Computed values

amorphous oxide of In and Ga in the atomic ratio 1:1, O atom (bonded to 4 In; 2.79 Å from the defect) at interstitial H (charge +1; as a hydroxyl; nearest metals Ga at 2.4 Å, Ga at 2.7 Å, In at 2.8 Å, In at 2.8 Å and In at 2.8 Å); LAK on r2SCAN geometries (remark: such values missed their lab check; a learned potential made the glass); C_Q (e²qQ/h) of ¹⁷O: 1.28 MHz
amorphous In-Ga oxide (In:Ga = 2:1), O atom (bonded to 2 In and 1 Ga at 1.84 to 2.06 Å), defect-free, quenched sample 6; r2SCAN with semicore states (remark: such values missed their lab check; a learned potential made the glass); C_Q (e²qQ/h) of ¹⁷O: 4.93 MHz
amorphous In-Ga-Zn oxide (In:Ga:Zn = 3:1:1), O atom (bonded to 4 In; 2.84 Å from the defect) at an O vacancy with one H 2.8 Å away (charge -1; as H on metal; the missing O was bonded to 3 In; the metals nearest to the vacant site are In at 1.6 Å, In at 1.8 Å, In at 2.3 Å, In at 3.2 Å and Ga at 3.6 Å); LAK on r2SCAN geometries (remark: such values missed their lab check; a learned potential made the glass; it may ionize in a larger cell; metals trap two of the electrons, and in HSE06 such forms are almost never as stable as charge +1); C_Q (e²qQ/h) of ¹⁷O: 2.03 MHz
amorphous In-Ga oxide (In:Ga = 1:5), O atom (bonded to 2 In and 1 Ga; 3.09 Å from the defect) at an O vacancy holding two H (charge +2; as one H on metal and a hydroxyl; the missing O was bonded to 3 Ga; nearest metals Ga at 1.9 Å, Ga at 1.9 Å, Ga at 3.1 Å, Ga at 3.8 Å and Ga at 3.9 Å); LAK on r2SCAN geometries (remark: such values missed their lab check; a learned potential made the glass); C_Q (e²qQ/h) of ¹⁷O: 4.65 MHz
amorphous In-Ga-Zn oxide (In:Ga:Zn = 1:4:1), O atom (bonded to 3 Ga at 1.82 to 1.94 Å), defect-free, quenched sample 5; r2SCAN with semicore states (remark: such values missed their lab check; a learned potential made the glass); C_Q (e²qQ/h) of ¹⁷O: 6.72 MHz
amorphous oxide of In and Ga in the atomic ratio 3:1, O atom (of a hydroxyl; neighbours Ga at 1.97 Å (which has 5 O), In at 2.13 Å (4 O), In at 2.60 Å (6 O); H at 0.988 Å; 0.99 Å from the defect) at interstitial H (charge +1; as a hydroxyl; nearest metals Ga at 2.5 Å, In at 2.6 Å, In at 2.9 Å, In at 3.0 Å and In at 3.1 Å); r2SCAN (remark: such values missed their lab check; a learned potential made the glass; the sign means little, as η is near 1); C_Q (e²qQ/h) of ¹⁷O: -5.22 MHz; ηQ: 0.89
amorphous oxide of In and Zn in the atomic ratio 1:1, O atom (bonded to 4 In; 3.37 Å from the defect) at an O vacancy holding one H (charge +1; as H on metal; the missing O was bonded to 2 In and 2 Zn; nearest metals Zn at 1.9 Å, In at 2.1 Å, Zn at 2.6 Å, In at 3.0 Å and In at 3.6 Å); HSE06 on r2SCAN geometries (remark: such values missed their lab check; a learned potential made the glass); C_Q (e²qQ/h) of ¹⁷O: -2.67 MHz
amorphous oxide of In and Zn in the atomic ratio 2:1, O atom (bonded to 3 In and 1 Zn; 3.04 Å from the defect) at an O vacancy holding one H (charge +1; as H on metal; the missing O was bonded to 3 In and 1 Zn; nearest metals In at 2.3 Å, In at 2.4 Å, In at 2.4 Å, Zn at 2.7 Å and In at 2.9 Å); LAK on r2SCAN geometries (remark: such values missed their lab check; a learned potential made the glass; the structure isn't a minimum in HSE06; includes a lasting rearrangement of the glass); C_Q (e²qQ/h) of ¹⁷O: -1.08 MHz
amorphous In-Ga-Zn oxide (In:Ga:Zn = 2:3:1), O atom (bonded to 2 In and 1 Ga at 1.88 to 2.04 Å), defect-free, quenched sample 5; r2SCAN with semicore states (remark: such values missed their lab check; a learned potential made the glass); C_Q (e²qQ/h) of ¹⁷O: 5.29 MHz
In-Ga-Zn oxide (amorphous, 10:1:1 metal atomic ratio), O atom (neighbours Ga at 1.92 Å (which has 4 O), In at 2.10 Å (6 O), In at 2.13 Å (5 O); 2.61 Å from the defect) at interstitial H (charge -1; as H on metal; nearest metals Ga at 1.6 Å, In at 2.9 Å, In at 3.1 Å, Zn at 3.2 Å and In at 3.3 Å); LAK on r2SCAN geometries (remark: such values missed their lab check; a learned potential made the glass; the structure isn't a minimum in HSE06; usually not the lowest form at this charge); C_Q (e²qQ/h) of ¹⁷O: 5.15 MHz; ηQ: 0.09
In-Ga-Zn oxide (amorphous, 3:1:2 metal atomic ratio), O atom (neighbours Zn at 1.97 Å (which has 4 O), In at 2.09 Å (6 O), In at 2.22 Å (4 O), In at 2.33 Å (6 O); 3.73 Å from the defect) at an O vacancy holding one H (charge -1; as H on metal; the missing O was bonded to 3 In and 1 Ga; nearest metals In at 2.0 Å, Ga at 2.1 Å, In at 2.2 Å, In at 2.2 Å and Zn at 3.3 Å); LAK on r2SCAN geometries (remark: such values missed their lab check; a learned potential made the glass; it may ionize in a larger cell; metals trap two of the electrons, and in HSE06 such forms are almost never as stable as charge +1); C_Q (e²qQ/h) of ¹⁷O: 2.67 MHz; ηQ: 0.55
amorphous oxide of Ga and Zn in the atomic ratio 1:5, O atom (bonded to 1 Ga and 3 Zn; 3.26 Å from the defect) at interstitial H (charge +1; as a hydroxyl; nearest metals Zn at 2.4 Å, Ga at 2.5 Å, Zn at 2.6 Å, Ga at 2.6 Å and Zn at 2.8 Å); HSE06 on r2SCAN geometries (remark: such values missed their lab check; a learned potential made the glass); C_Q (e²qQ/h) of ¹⁷O: 2.70 MHz
amorphous oxide of Ga and Zn in the atomic ratio 5:1, O atom (bonded to 3 Ga; 3.56 Å from the defect) at an O vacancy (charge 0; the missing O was bonded to 3 Ga; nearest metals Ga at 1.3 Å, Ga at 1.4 Å, Ga at 3.0 Å, Ga at 3.2 Å and Ga at 3.5 Å); LAK on r2SCAN geometries (remark: such values missed their lab check; a learned potential made the glass; includes a lasting rearrangement of the glass); C_Q (e²qQ/h) of ¹⁷O: 4.62 MHz
amorphous oxide of Ga and Zn in the atomic ratio 2:1, O atom (neighbours Ga at 1.89 Å (which has 4 O), Ga at 1.92 Å (4 O), Ga at 1.94 Å (4 O); 2.19 Å from the defect) at an O vacancy (charge +2; the missing O was bonded to 3 Ga; nearest metals Ga at 1.7 Å, Ga at 1.9 Å, Ga at 2.5 Å, Ga at 3.3 Å and Zn at 3.3 Å); r2SCAN (remark: such values missed their lab check; a learned potential made the glass; includes a lasting rearrangement of the glass); C_Q (e²qQ/h) of ¹⁷O: 6.18 MHz; ηQ: 0.34
amorphous oxide of In and Ga in the atomic ratio 1:2, O atom (bonded to 1 In and 3 Ga; 3.11 Å from the defect) at interstitial H (charge +1; as a hydroxyl; nearest metals In at 2.5 Å, In at 2.5 Å, In at 2.7 Å, Ga at 2.7 Å and Ga at 2.7 Å); r2SCAN (remark: such values missed their lab check; a learned potential made the glass); C_Q (e²qQ/h) of ¹⁷O: -2.14 MHz; ηQ: 0.47
amorphous oxide of Ga and Zn in the atomic ratio 1:1, O atom (bonded to 1 Ga and 2 Zn; 3.04 Å from the defect) at an O vacancy holding one H (charge -1; as H on metal; the missing O was bonded to 2 Ga and 1 Zn; nearest metals Zn at 1.7 Å, Ga at 1.7 Å, Ga at 2.1 Å, Zn at 3.4 Å and Ga at 3.5 Å); LAK on r2SCAN geometries (remark: such values missed their lab check; a learned potential made the glass; metals trap two of the electrons); C_Q (e²qQ/h) of ¹⁷O: 3.48 MHz
In-Ga-Zn oxide (amorphous, 5:1:6 metal atomic ratio), O atom (bonded to 4 Zn; 3.15 Å from the defect) at an O vacancy with one H 2.7 Å away (charge -1; as H on metal; the missing O was bonded to 1 In, 1 Ga and 1 Zn; the metals nearest to the vacant site are Ga at 1.6 Å, Zn at 1.7 Å, In at 2.3 Å, Zn at 3.2 Å and Zn at 3.7 Å); LAK on r2SCAN geometries (remark: such values missed their lab check; a learned potential made the glass; it may ionize in a larger cell; metals trap two of the electrons, and in HSE06 such forms are almost never as stable as charge +1); C_Q (e²qQ/h) of ¹⁷O: -2.61 MHz
amorphous In-Ga-Zn oxide (In:Ga:Zn = 2:1:2), O atom (bonded to 2 In and 1 Ga; 3.07 Å from the defect) at an O vacancy with one H 3.5 Å away (charge -1; as H on metal; the missing O was bonded to 2 In and 1 Zn; the metals nearest to the vacant site are In at 1.6 Å, Zn at 1.7 Å, Zn at 1.8 Å, In at 3.6 Å and Zn at 4.0 Å); r2SCAN (remark: such values missed their lab check; a learned potential made the glass; metals trap two of the electrons, and in HSE06 such forms are almost never as stable as charge +1); C_Q (e²qQ/h) of ¹⁷O: 3.62 MHz; ηQ: 0.85
amorphous oxide of In and Zn in the atomic ratio 1:3, O atom (bonded to 1 In and 3 Zn; 2.41 Å from the defect) at interstitial H (charge -1; as H on metal; nearest metals Zn at 1.6 Å, Zn at 1.7 Å, In at 3.0 Å, Zn at 3.0 Å and In at 3.1 Å); LAK on r2SCAN geometries (remark: such values missed their lab check; a learned potential made the glass; the structure isn't a minimum in HSE06; usually not the lowest form at this charge); C_Q (e²qQ/h) of ¹⁷O: -2.94 MHz
InGaZnO4 (amorphous, low density, 5.53 g/cm³), O atom (bonded to 2 In and 2 Zn; to 2 In and 1 Zn without the defect; 3.70 Å from the defect) at interstitial H (charge +1; as a hydroxyl; nearest metals Ga at 2.3 Å, Zn at 2.3 Å, Zn at 2.7 Å, Ga at 2.8 Å and In at 3.0 Å); r2SCAN (remark: such values missed their lab check; a learned potential made the glass); C_Q (e²qQ/h) of ¹⁷O: -1.92 MHz; ηQ: 0.13
amorphous In-Ga-Zn oxide (In:Ga:Zn = 3:2:1), O atom (bonded to 1 In, 1 Ga and 1 Zn at 1.84 to 2.15 Å), defect-free, quenched sample 7; r2SCAN with semicore states (remark: such values missed their lab check; a learned potential made the glass); C_Q (e²qQ/h) of ¹⁷O: 4.02 MHz
In-Ga-Zn oxide (amorphous, 1:1:2 metal atomic ratio), O atom (neighbours Ga at 1.97 Å (which has 4 O), Ga at 1.98 Å (4 O), Zn at 1.99 Å (4 O), In at 2.31 Å (5 O); 1.99 Å from the defect) at an O vacancy (charge +2; the missing O was bonded to 1 Ga and 3 Zn; nearest metals Zn at 1.7 Å, Zn at 2.4 Å, Ga at 2.4 Å, Zn at 3.0 Å and Ga at 3.3 Å); HSE06 on r2SCAN geometries (remark: such values missed their lab check; a learned potential made the glass; includes a lasting rearrangement of the glass); C_Q (e²qQ/h) of ¹⁷O: -1.91 MHz; ηQ: 0.04
amorphous In-Ga-Zn oxide (In:Ga:Zn = 1:3:6), O atom (bonded to 2 Ga and 1 Zn; 3.44 Å from the defect) at an O vacancy holding one H (charge -1; as H on metal; the missing O was bonded to 1 Ga and 3 Zn; nearest metals Ga at 1.8 Å, Zn at 2.0 Å, Zn at 2.0 Å, Zn at 2.6 Å and In at 3.3 Å); r2SCAN (remark: such values missed their lab check; a learned potential made the glass; it may ionize in a larger cell; metals trap two of the electrons, and in HSE06 such forms are almost never as stable as charge +1); C_Q (e²qQ/h) of ¹⁷O: 4.79 MHz; ηQ: 0.34
In2O3 in the amorphous phase, O atom (bonded to 3 In; 3.04 Å from the defect) at interstitial H (charge -1; as H on metal; nearest metals In at 1.7 Å, In at 2.2 Å, In at 2.6 Å, In at 2.8 Å and In at 2.9 Å); HSE06 on r2SCAN geometries (remark: such values missed their lab check; a learned potential made the glass; usually not the lowest form at this charge); C_Q (e²qQ/h) of ¹⁷O: 5.64 MHz
In-Ga-Zn oxide (amorphous, 1:3:2 metal atomic ratio), O atom (bonded to 2 In, 1 Ga and 1 Zn; 2.82 Å from the defect) at interstitial H (charge +1; as a hydroxyl; nearest metals Zn at 2.3 Å, In at 2.6 Å, Ga at 2.8 Å, Zn at 2.9 Å and Ga at 2.9 Å); LAK on r2SCAN geometries (remark: such values missed their lab check; a learned potential made the glass; includes a lasting rearrangement of the glass); C_Q (e²qQ/h) of ¹⁷O: 2.80 MHz
In-Ga-Zn oxide (amorphous, 1:1:4 metal atomic ratio), O atom (bonded to 1 In and 3 Zn; 3.27 Å from the defect) at interstitial H (charge +1; as a hydroxyl; nearest metals Zn at 2.4 Å, Zn at 2.4 Å, Zn at 2.4 Å, Zn at 2.6 Å and In at 2.7 Å); HSE06 on r2SCAN geometries (remark: such values missed their lab check; a learned potential made the glass; includes a lasting rearrangement of the glass); C_Q (e²qQ/h) of ¹⁷O: 3.37 MHz
Ga2O3 in the amorphous phase, O atom (bonded to 3 Ga at 1.87 to 1.93 Å), quenched structure 7, no defects; LAK on r2SCAN geometries (remark: such values missed their lab check; a learned potential made the glass); C_Q (e²qQ/h) of ¹⁷O: 4.86 MHz
amorphous oxide of Ga and Zn in the atomic ratio 1:2, O atom (bonded to 1 Ga and 2 Zn; 3.31 Å from the defect) at an O vacancy holding one H (charge +1; as H on metal; the missing O was bonded to 1 Ga and 2 Zn; nearest metals Ga at 1.8 Å, Zn at 1.9 Å, Zn at 2.6 Å, Zn at 3.4 Å and Ga at 3.4 Å); HSE06 on r2SCAN geometries (remark: such values missed their lab check; a learned potential made the glass); C_Q (e²qQ/h) of ¹⁷O: 5.09 MHz
amorphous oxide of In and Zn in the atomic ratio 1:2, O atom (bonded to 1 In and 3 Zn; to 2 In and 2 Zn without the defect; 2.00 Å from the defect) at an O vacancy (charge +2; the missing O was bonded to 5 Zn; nearest metals Zn at 2.0 Å, Zn at 2.1 Å, Zn at 2.1 Å, Zn at 2.5 Å and Zn at 2.5 Å); r2SCAN (remark: such values missed their lab check; a learned potential made the glass; includes a lasting rearrangement of the glass; the sign means little, as η is near 1); C_Q (e²qQ/h) of ¹⁷O: -2.29 MHz; ηQ: 0.95
amorphous oxide of In and Zn in the atomic ratio 5:1, O atom (bonded to 2 In and 2 Zn; to 1 In and 2 Zn without the defect; 3.58 Å from the defect) at interstitial H (charge -1; as H on metal; nearest metals In at 1.9 Å, In at 1.9 Å, In at 3.2 Å, In at 3.2 Å and In at 3.5 Å); HSE06 on r2SCAN geometries (remark: such values missed their lab check; a learned potential made the glass; usually not the lowest form at this charge; includes a lasting rearrangement of the glass; the sign means little, as η is near 1); C_Q (e²qQ/h) of ¹⁷O: -3.16 MHz
amorphous In-Ga-Zn oxide (In:Ga:Zn = 4:2:3), O atom (neighbours In at 2.04 Å (which has 5 O), In at 2.07 Å (5 O), In at 2.13 Å (5 O); 3.8 Å from the defect) at an O vacancy with one H 2.2 Å away (charge -1; as H on metal; the missing O was bonded to 1 In, 1 Ga and 2 Zn; the metals nearest to the vacant site are Zn at 1.4 Å, Ga at 1.5 Å, Zn at 2.0 Å, In at 2.4 Å and Zn at 3.4 Å); LAK on r2SCAN geometries (remark: such values missed their lab check; a learned potential made the glass; it may ionize in a larger cell; metals trap two of the electrons, and in HSE06 such forms are almost never as stable as charge +1); C_Q (e²qQ/h) of ¹⁷O: 3.46 MHz; ηQ: 0.76
amorphous oxide of In and Zn in the atomic ratio 1:5, O atom (bonded to 2 In and 2 Zn; 3.71 Å from the defect) at an O vacancy (charge 0; the missing O was bonded to 2 In and 2 Zn; nearest metals Zn at 1.7 Å, In at 1.9 Å, In at 2.3 Å, Zn at 2.3 Å and Zn at 2.9 Å); LAK on r2SCAN geometries (remark: such values missed their lab check; a learned potential made the glass; it may ionize in a larger cell); C_Q (e²qQ/h) of ¹⁷O: -2.51 MHz